First-principles data

Task: estimate the DFT-HSE06 result for Cu2SiTe3 (space group Cc, #9).
Answer: birefringence Δn (λ = 248 nm, HSE06 bands) 0.302 and index of refraction at λ = 248 nm (HSE06) 2.58